Computed values

Gd2HfO5 (#62), T/K = 300 / r²SCAN / median group velocity of heat-carrying phonons along the direction of highest thermal conductivity: 2.1 km s⁻¹ / κ-weighted median phonon lifetime for transport along the most conductive direction: 17 ps
AgCu4(AsO4)3 (C2/c), at 300 K / r²SCAN / median group velocity of heat-carrying phonons along the direction of highest thermal conductivity: 1.9 km s⁻¹ / κ-weighted median phonon lifetime for transport along the most conductive direction: 5.6 ps
Ba3(VO)2(PO4)4 (#2), T/K = 300 / r²SCAN / median group velocity of heat-carrying phonons along the direction of highest thermal conductivity: 1.5 km s⁻¹ / κ-weighted median phonon lifetime for transport along the most conductive direction: 0.94 ps
ZrS (P4/nmm), at 300 K / r²SCAN / median heat-carrier speed in the least thermally conductive direction: 1.5 km s⁻¹ / median relaxation time of heat-carrying phonons along the lowest-κ direction: 2.9 ps